DFT results

Crystal & Case & Method & Remark & Electric quadrupole coupling constant C_Q of the O-17 nucleus [MHz] \\
\hline
low-density a-InGaZnO₄ model with ρ = 4.75 g·cm⁻³ & O atom (bonded to 2 In and 1 Ga; 2.76 Å from the defect) at an O vacancy holding one H (charge -1; as H on metal; the missing O was bonded to 2 In and 1 Ga; nearest metals Ga at 1.7 Å, In at 1.9 Å, Ga at 3.3 Å, Zn at 3.6 Å and In at 3.7 Å) & LAK on r2SCAN geometries & such values missed their lab check; a learned potential made the glass; it may ionize in a larger cell; metals trap two of the electrons, and in HSE06 such forms are almost never as stable as charge +1 & 4.78 \\